Simulation summary

With LAK on r²SCAN geometries, we obtain for an In atom (bonded to 6 O at 2.04 to 2.40 Å) in amorphous In-Zn-O with In:Zn = 5:1 (pristine, quenched model 2) (remark: such values missed their lab check, which had only other elements; a learned potential made the glass) a ¹¹⁵In quadrupolar coupling constant C_Q of -287 MHz. Calculations on an In atom (bonded to 5 O; 3.31 Å from the defect) at interstitial H (charge +1; as a hydroxyl; nearest metals In at 2.6 Å, In at 2.8 Å, In at 2.9 Å, In at 3.2 Å and In at 3.3 Å) in amorphous In2O3 with r2SCAN meta-GGA (remark: such values missed their lab check, which had only other elements; a learned potential made the glass) yield a ¹¹⁵In quadrupolar coupling constant C_Q of 252 MHz and an electric-field-gradient (EFG) asymmetry η of 0.47.